Calculated properties

formula; symmetry; case; functional; result
YMg2La; Fm-3m; -; DFT (LDA); "density of states N(E) averaged over approximately E_F ± 0.2 eV 1.079 states/eV per atom; mean carrier speed at the Fermi energy 2.905 10⁵ m/s"
C6H4N2Se; P21/c; at 1.5 GPa; HSE06+D3(BJ); softest optical mode frequency at q = 0 (negative if unstable) 37.22 cm^-1